Simulation summary

* CaFe4O6 in Cmcm: r2SCAN+U number of electrons in occupied 3d states per Fe atom 5.9, band center ε_3d − E_VBM of occupied Fe states -5.30 eV, number of electrons in occupied 2p states per O atom 5.2, band center ε_2p − E_VBM of occupied O states -4.22 eV
* Ba3Pt2Au4 in C2/m: DFT (r2SCAN) minimum platinum–gold bond distance d_min 2.69 Å, minimum barium–platinum bond distance d_min 3.37 Å, minimum barium–gold bond distance d_min 3.40 Å
* La2PdN in Cmcm: DFT (r2SCAN) number of electrons in occupied 5d states per La atom 1.8, normalized first moment of the occupied La 5d projected density of states about EF -2.46 eV, number of electrons in occupied 4f states per La atom 0.2, normalized first moment of the occupied La 4f projected density of states about EF -2.51 eV, number of electrons in occupied 4d states per Pd atom 9.2, normalized first moment of the occupied Pd 4d projected density of states about EF -3.54 eV
* AgTaF6 (silver hexafluorotantalate) in R-3: DFT (r2SCAN) Vzz at the Ag nucleus -2.54 ×10²¹ V/m², EFG asymmetry parameter η at the Ag site 0.00, Vzz at the Ta nucleus -3.01 ×10²¹ V/m², EFG asymmetry parameter η at the Ta site 0.00, size of the Ta NMR quadrupolar coupling CQ 231 MHz, highest pure quadrupole resonance frequency of tantalum 49.5 MHz
* WRuAl in Cmcm: DFT (r2SCAN) avg. Bader vol. (W) 16.2 Å^3, avg. Bader vol. (Ru) 21.1 Å^3, avg. Bader vol. (Al) 5.6 Å^3
* Fe3Sn in I4/mmm: DFT (r2SCAN) smallest iron–iron separation d_min 2.65 Å, minimum iron–tin bond distance d_min 2.65 Å
* C11H11FN2OS in P-1: r2SCAN+rVV10 energy separation ΔE to the next valence band 0.05 eV
* PaBe13 in Fm-3c: DFT (r2SCAN) average Pa Bader charge 1.39 e, average Be Bader charge -0.11 e
* CrAmO4 in I41/amd: r2SCAN+U Fermi-level density of states g(EF) in the presence of SOC 0.54 per eV per atom
* Rh3IrPt12 in P4/mmm: DFT (r2SCAN) elastic constant C11 343 GPa, elastic constant C12 213 GPa, elastic constant C13 215 GPa, elastic constant C33 344 GPa, elastic constant C44 103 GPa, elastic constant C66 101 GPa
* Tm2CoIn8 in P4/mmm: DFT (r2SCAN) average Tm Bader charge 1.38 e, average Co Bader charge -0.48 e, average In Bader charge -0.29 e
* AgNiCoF6 in C2/c: r2SCAN+U V/N 13 Å³/atom